N12 predicts that tetragonal CoPdP in P4/nmm, No. 129 has a V/N of 12.0 Å3/atom.
SevenNet-l3i5 (machine-learned potential) predicts that SrZnGa2Sn in Imm2 (remark: without LO-TO splitting) has a top zone-centre optical mode of 197 1/cm.